Simulation summary

We ran r2SCAN ΔSCF on the oxygen self-interstitial neighboring a hydrogen interstitial in Hf1 O4 Zr1 in Pc (polar orthorhombic phase, Hf and Zr in alternate (001) planes, charge -3, atom: Hf with 8 O at 2.07 to 2.35 Å, 2.1 Å from the defect) (remark: such values missed their lab check, which had only other elements; the frozen core may make Hf's shifts 10 to 20% too large) and found that its core-level Hf 4f binding-energy shift (relative to the perfect crystal) is -0.74 eV, its initial-state part of the Hf 4f shift (relative to the perfect crystal) is -0.69 eV and its final-state (screening) part of the Hf 4f shift (relative to the perfect crystal) is -0.05 eV.
When zirconium at the hafnium position in monoclinic HfO2 in P21/c (charge 0, atom: Hf with 7 O at 2.04 to 2.25 Å, 4.0 Å from the defect) is calculated with r2SCAN ΔSCF (remark: such values missed their lab check, which had only other elements; the frozen core may make Hf's shifts 10 to 20% too large), the core-level Hf 4f binding-energy shift (relative to the perfect crystal) is -0.01 eV, the initial-state part of the Hf 4f shift (relative to the perfect crystal) is -0.01 eV and the final-state (screening) part of the Hf 4f shift (relative to the perfect crystal) is 0.00 eV.
We ran LAK ΔSCF on r2SCAN geometries on a Hf atom (bonded to 5 O at 1.97 to 2.29 Å and 1 F at 2.10 Å; bonded to the added F; 3.0 Å into the monoclinic HfO2(010) from the electrode's outer plane) at interstitial F (2.6 Å into the monoclinic HfO2(010) from the electrode's outer plane) in a stack of monoclinic HfO2(010) between TiN(001) electrodes with 3.7 more O per nm² (remark: atoms' shifts narrowly missed their lab check; one small model of the interface; includes a wider rearrangement of the stack; the frozen core made Hf's shifts 21% too large in test molecules) and found that its core-level Hf 4f binding-energy shift (relative to the same atom without the defect) is -0.22 eV.
We ran PBEsol ΔSCF on HSE06 geometries on a Hf atom (bonded to 6 O at 2.04 to 2.24 Å; 2.3 Å from the defect's centre; 3.7 Å into the amorphous HfO2 from the interface) at an O vacancy (charge +1; spin moment 1 μB; 4.1 Å into the amorphous HfO2 from the interface) in a stack of amorphous HfO2 on amorphous Al2O3 (remark: atoms' shifts narrowly missed their lab check; one small model of the interface; the mean of any spin-split line; includes a wider rearrangement of the stack; includes a move of the unpaired electrons, which photoemission may not show; the frozen core made Hf's shifts 21% too large in test molecules) and found that its core-level Hf 4f binding-energy shift (relative to the same atom without the defect) is -0.42 eV.
When a Hf atom (bonded to 5 O at 1.94 to 2.15 Å; 2.2 Å from the defect's centre; 0.8 Å into the amorphous HfO2 from the interface) at an O vacancy (charge +1; spin moment 1 μB; 2.7 Å into the amorphous HfO2 from the interface) in a stack of amorphous HfO2 on amorphous SiO2 is calculated with HSE06 ΔSCF (remark: atoms' shifts narrowly missed their lab check; one small model of the interface; the mean of any spin-split line; includes a wider rearrangement of the stack; includes a move of the unpaired electrons, which photoemission may not show; the frozen core made Hf's shifts 21% too large in test molecules), the core-level Hf 4f binding-energy shift (relative to the mean line inside the amorphous HfO2 without the defect) is -0.31 eV.
We ran HSE06 ΔSCF on a Hf atom (bonded to 6 O at 1.94 to 2.49 Å; 3.0 Å from the defect's centre; 0.6 Å into the amorphous HfO2 from the interface) at an O vacancy with added 2 H (charge +4; 2.1 Å into the amorphous In2O3 from the interface) in a stack of amorphous HfO2/amorphous In2O3 heterostructure (remark: atoms' shifts narrowly missed their lab check; one small model of the interface; the passivant doesn't stay bonded at the defect; the frozen core made Hf's shifts 21% too large in test molecules) and found that its core-level Hf 4f binding-energy shift (relative to the mean line inside the amorphous HfO2 without the defect) is 0.95 eV.
We ran r2SCAN ΔSCF on a vacancy on the indium sublattice neighboring hafnium at the indium position in Ga1 In1 O4 Zn1 in P2/m (Ga and Zn ordered in rows, charge -2, on the In site with 6 O at 2.15 to 2.21 Å and the In site with 6 O at 2.17 to 2.23 Å, atom: Hf with 6 O at 1.97 to 2.25 Å, part of the defect) (remark: such values missed their lab check, which had only other elements; the frozen core may make Hf's shifts 10 to 20% too large) and found that its core-level Hf 4f binding-energy shift (relative to Hf on Ga's site at charge +1) is -0.91 eV, its initial-state part of the Hf 4f shift (relative to Hf on Ga's site at charge +1) is -0.91 eV and its final-state (screening) part of the Hf 4f shift (relative to Hf on Ga's site at charge +1) is 0.00 eV.
We ran HSE06 ΔSCF on a Hf atom (bonded to 7 O at 2.10 to 2.31 Å; 3.0 Å into the amorphous Hf0.5Zr0.5O2 from the interface) in a stack of amorphous Hf0.5Zr0.5O2/amorphous SiO2 heterostructure (remark: atoms' shifts narrowly missed their lab check; one small model of the interface; the frozen core made Hf's shifts 21% too large in test molecules) and found that its core-level Hf 4f binding-energy shift (relative to the mean line inside the amorphous Hf0.5Zr0.5O2) is 0.27 eV.
When a Hf atom (bonded to 1 H at 1.95 Å and 5 O at 2.04 to 2.17 Å; bonded to the added H; 3.0 Å into the orthorhombic Hf0.5Zr0.5O2 from the electrode's outer plane that the polarization points towards) at interstitial H (2.5 Å into the orthorhombic Hf0.5Zr0.5O2 from the electrode's outer plane that the polarization points towards) in a stack of TiN(111)/o-Hf0.5Zr0.5O2/TiN(111) capacitor with 5.6 excess O atoms/nm² is calculated with r2SCAN ΔSCF (remark: atoms' shifts narrowly missed their lab check; one small model of the interface; the oxide has a head-to-head domain wall; without the defect, a final state screened by an electron from the metal, up to 1 eV under the poorly screened one; a final state screened by an electron from the metal, up to 1 eV under the poorly screened one; the frozen core made Hf's shifts 21% too large in test molecules), the core-level Hf 4f binding-energy shift (relative to the same atom without the defect) is -0.16 eV.
When a Hf atom (bonded to 5 O at 1.94 to 2.22 Å; 6.9 Å into the amorphous HfSiO4 from the interface) in a stack of HfSiO4 on Si(001) is calculated with HSE06 ΔSCF (remark: atoms' shifts narrowly missed their lab check; one small model of the interface; a final state kept from drawing electrons into an empty level; the frozen core made Hf's shifts 21% too large in test molecules), the core-level Hf 4f binding-energy shift (relative to the mean line inside the amorphous HfSiO4) is 0.03 eV.
When a Hf atom (bonded to 8 O at 1.92 to 2.75 Å; 2.6 Å into the amorphous HfO2 from the interface) in a stack of amorphous HfO2/monolayer WSe2 stack is calculated with PBEsol ΔSCF on HSE06+D3(BJ) geometries (remark: atoms' shifts narrowly missed their lab check; one small model of the interface; the frozen core made Hf's shifts 21% too large in test molecules), the core-level Hf 4f binding-energy shift (relative to the mean line inside the amorphous HfO2) is -0.19 eV, the initial-state part of the Hf 4f shift (relative to the mean line inside the amorphous HfO2) is -0.20 eV and the final-state (screening) part of the Hf 4f shift (relative to the mean line inside the amorphous HfO2) is 0.01 eV.